DFT results

oxygen interstitial near the heterointerface of an amorphous HfO₂ film on amorphous InGaZn₄O₇ (distance 1.6 Å into a-HfO₂ from interface 2, bonding: 1 O (q = +2), 1 Hf + 1 In + 2 Zn (q = -2)) was studied in HISS (remark: one site in one model; a metastable level in HSE06; its depth differs with its charge; the same calculation in HSE06 missed its lab check), where its Fermi level above the amorphous InGaZn₄O₇ VBM at which charge states +1 and 0 have equal formation energy equals 2.38 eV.
an Y atom inserted into amorphous SiOCN containing 11% H (charge state +1, averaged over cells) was studied in DFT (r2SCAN) (remark: the glass is a bond-switching model), where its q_Bader(Y) at the migration saddle equals 2.13 e, its total magnetic moment at the transition state of migration equals 0.0 μB, its first-neighbor distance of Y at the saddle point for migration equals 1.99 Å and its E_strain of the glass (transition state of migration) equals 7.09 eV.